SiGe3O8 (space group No. 115) by DFT (PBE) (remark: doubtful: the cell and its end members may not have kept one structure) => alloy formation enthalpy from the Fd-3m parent compounds SiO2 and GeO2 6.527 meV/atom
SiGeO4 (space group No. 216) by SevenNet-0 (machine-learned potential) => alloy formation enthalpy from the Fd-3m parent compounds SiO2 and GeO2 2.058 meV/atom
Si3GeO8 (space group No. 115) by revPBE+D3(BJ) (remark: doubtful: it includes the strain energy of another functional's geometry) => alloy formation enthalpy from the Fd-3m parent compounds SiO2 and GeO2 7.511 meV/atom